{"compound": "α-cristobalite SiO2(101) with 4.9 single silanols per nm²", "system": "band of the torsion of OH bonded to Si (mixed with the bend of OH bonded to Hf; one mode per cell) at the reacting site after the step O-Hf(C5H5)(NMe2)(OH)* + H2O → O-Hf(C5H5)(OH)2* + HNMe2 (earlier: HfCp(NMe2)3 binds at O-H and loses NMe2 as HNMe2, then H2O replaces the grafted group's NMe2 with OH, releasing HNMe2), 1.6 nm² cell", "method": "rev-vdW-DF2", "remark": "such values missed their lab check in r2SCAN+rVV10; the product may have lower forms", "harmonic frequency ω [cm^-1]": 748}
{"compound": "amorphous In-Ga mixed oxide with a molar In-to-Ga ratio of 1:1", "system": "O atom (neighbours Ga at 1.97 Å (which has 6 O), In at 2.14 Å (6 O), In at 2.23 Å (6 O), In at 2.47 Å (5 O); 3.54 Å from the defect) at an O vacancy holding one H (charge -1; as H on metal; the missing O was bonded to 3 In and 1 Ga; nearest metals Ga at 1.7 Å, In at 2.0 Å, In at 2.4 Å, In at 2.7 Å and In at 2.9 Å)", "method": "LAK ΔSCF on r2SCAN geometries", "remark": "not checked against measurements; a learned potential made the glass; the structure isn't a minimum in HSE06; it may ionize in a larger cell; metals trap two of the electrons, and in HSE06 such forms are almost never as stable as charge +1; without the cell's charged background, about 0.2 eV higher per unit of positive charge", "O 1s binding energy relative to the average for oxygen in the defect-free film [eV]": -1.00}
{"compound": "fourth transition state in the aqueous cleavage of the Si-O bond of SiF3-OHf(OH)3 (a cluster model of a silicate of Hf) by water (helped by H3PO4)", "system": "3 further explicit waters, etchant at 1 mol/L, associative path; at this point: H transfer", "method": "B3LYP-D4/C-PCM", "r(Si–O_leaving) [Å]": 1.902, "imaginary frequency magnitude [cm^-1]": 401}
{"compound": "amorphous form of In2O3", "system": "O atom (neighbours In at 2.00 Å (which has 5 O), In at 2.08 Å (6 O), In at 2.11 Å (5 O)), defect-free, melt-quenched sample 7, broadened by 1 eV, energy scale aligned to the experimental peak of ZnO", "method": "LAK with a full core hole on r2SCAN geometries", "remark": "such values missed their lab check; a learned potential made the glass", "O K-edge absorption onset at a cross section of 0.25 Mb [eV]": 531.37, "absorption-weighted mean photon energy ⟨E⟩ at the O K edge from 528 to 548 eV [eV]": 538.46, "energy position of peak 1 of 3 in the O K-edge X-ray absorption near-edge structure [eV]": 532.8, "hν at the 2nd of 3 O K-edge absorption maxima [eV]": 536.4, "energy of the 3rd of 3 absorption maxima at the oxygen K edge [eV]": 541.4}
{"compound": "reaction Rh(C2H4)2(acac)* → Rh(C2H4)2* + acac* on Rh(211) precovered with 11.2 H per nm²", "system": "1.78 nm² cell, acac: acetylacetonate", "method": "harmonic transition-state theory on rev-vdW-DF2", "remark": "this method missed its lab check on clean surfaces' barriers; may be too fast, as any rise to the separated fragments isn't counted", "log10 of the forward rate coefficient in s⁻¹ at 200 °C": 9.3, "log10 of the forward rate coefficient in s⁻¹ at 300 °C": 10.1, "log10 of the forward rate coefficient in s⁻¹ at 400 °C": 10.8, "log10 of the reactive sticking coefficient at 300 °C, neglecting site blocking by the layer": 0.0}
{"compound": "GaN", "system": "S-on-N substitution adjacent to a Li-on-Ga substitution, charge 0, spin 1/2, about Cs symmetry, nucleus: Ga with 4 N at 1.94 to 1.96 Å, 3.51 Å from the atom with the most spin, mean of 2 alike", "method": "DD-PBE0 on HSE06 geometries", "⁶⁹Ga nuclear quadrupole coupling eQV_zz/h [MHz]": 3.84, "spin-up minus spin-down electron count in the atom's Voronoi cell [electrons]": -0.001}
{"compound": "melt-quenched amorphous InGaZnO4 (quench rate 3 K/ps)", "system": "In atom (bonded to 5 O; 3.98 Å from the defect) at an O vacancy with one H 2.1 Å away (charge -1; as H on metal; the missing O was bonded to 2 In, 1 Ga and 1 Zn; the metals nearest to the vacant site are In at 1.3 Å, In at 2.1 Å, Ga at 2.3 Å, Zn at 2.7 Å and Ga at 3.4 Å)", "method": "DFT (r2SCAN)", "remark": "such values missed their lab check, which had only other elements; a learned potential made the glass; metals trap two of the electrons, and in HSE06 such forms are almost never as stable as charge +1", "¹¹⁵In NQCC (C_Q) [MHz]": 362, "quadrupolar asymmetry": 0.41}
{"compound": "gaseous Ru(CO)4(PF3)", "system": "name: tetracarbonyl(trifluorophosphine)ruthenium", "method": "G0W0@ωB97X-D3(BJ)//ωB97X-D3(BJ)", "remark": "not checked against measurements", "IE of occupied level 1, numbered from the top with degenerate levels merged [eV]": 8.4, "IE of occupied level 2, numbered from the top with degenerate levels merged [eV]": 8.9, "IE of occupied level 3, numbered from the top with degenerate levels merged [eV]": 10.6, "IE of occupied level 4, numbered from the top with degenerate levels merged [eV]": 13.5, "IE of occupied level 5, numbered from the top with degenerate levels merged [eV]": 14.8, "IE of occupied level 6, numbered from the top with degenerate levels merged [eV]": 15.7}